r²SCAN predicts that the 193Ir nuclear gamma resonance (NGR) spectrum of barium iridium nitride Ba3IrN3 (P6_3/m, No. 176) has an isomer shift against Ir metal (Ir) of 2.17 mm/s.
r²SCAN gives the rubidium americium fluoride Rb4AmF10 (C2/m, No. 12) a site moments (Am) of 3.81 μB.
r²SCAN gives LaGa4 (Imma) an interband ε2 (0.5 eV) of 116, an interband ε2 (0.75 eV) of 75, an interband ε2 (1 eV) of 66, an interband ε2 (1.25 eV) of 56, an interband ε2 (1.5 eV) of 47 and an interband ε2 (2 eV) of 29.
r2SCAN+rVV10 predicts that PdSbSe4 (C2/m, No. 12) has a reflectance (450 nm) of 45 %, a reflectance (550 nm) of 48 %, a reflectance (633 nm) of 46 % and a reflectance (650 nm) of 45 %.
r2SCAN + SOC predicts that the titanium iron germanide Ti6Fe5Ge (Immm, No. 71) has a magnetic anisotropy constant of 0.017 MJ/m³, a magnetic anisotropy energy of 0.0035 meV per magnetic atom and a spin magnetisation of 0.19 T.
r2SCAN+U gives Ca2NiAtO6 (P21/c) a site moments (Ni) of 1.60 μB and a site moments (At) of -0.06 μB.
r²SCAN gives HfGa3 (I4/mmm) a calculated band gap with spin-orbit coupling of 0.00 eV.
r2SCAN + SOC predicts that the bismuth oxide Bi2O3 (R-3c, No. 167) has a valence spin splitting of 0.00 meV, a valence spin splitting coefficient α of 0.00 eV Å, a conduction spin splitting of 0.00 meV and a conduction spin splitting coefficient α of 0.00 eV Å.